Calculated properties

With r²SCAN+rVV10, we obtain for the reaction Si-H + HCl → Si-Cl + H2 of one molecule with one Si-H bond in a-SiCN:H with 39 at.% H (modeled as Si36N22C28H54) (cleavage of one 1.49 Å bond chosen for a low-lying transition state, between an attacked Si bonded to 1 H, 1 N and 2 C and a leaving H bonded to 1 Si) (remark: not checked against measurements; the glass is a bond-switching model) an initial-state energy (molecule next to the bond) referenced to the free gas and the bare glass of -0.39 eV.
With PBE0-D3(BJ) on r²SCAN+rVV10 geometries, we obtain for the reaction Si-H + HF → Si-F + H2 of one molecule with one Si-H bond in hydrogenated a-SiC containing 42 atom % H (Si40C44H60 supercell) (at one bond of length 1.49 Å chosen for a low saddle-point energy, nearest-neighbour distances of the attacked Si 1.49 Å (H) and 1.86, 1.90, 1.92 Å (C), leaving H coordinated to 1 Si) (remark: not checked against measurements; the glass is a bond-switching model) an initial-state energy (molecule next to the bond) referenced to the free gas and the bare glass of -0.33 eV.
With PBE0-D3(BJ) on r²SCAN+rVV10 geometries, we obtain for the reaction Si-O + HF → Si-F + H-O of one molecule with one Si-O bond in organosilicate glass (SiCOH) with two methyl groups to three Si (modelled as Si27C18O45H54) (at one 1.63 Å bond picked as typical, with the attacked Si bonded to 3 O and 1 C, and the leaving O to 2 Si at an angle of 145° to the bond) (remark: not checked against measurements; the glass is a bond-switching model) an initial-state energy (molecule next to the bond) referenced to the free gas and the bare glass of -0.32 eV.
Calculations on the reaction Si-C + HF → Si-F + H-C of one molecule with one Si-C bond in amorphous SiOCN containing 11 atomic percent hydrogen (modeled as Si40O40N18C10H14) (at one 1.84 Å bond picked for a low transition state, with the attacked Si bonded to 2 O, 1 N and 1 C, and the leaving C to 4 Si at angles of 96°, 103° and 119° to the bond) with r²SCAN+rVV10 (remark: not checked against measurements; the glass is a bond-switching model) yield an initial-state energy (molecule next to the bond) referenced to the free gas and the bare glass of -0.53 eV.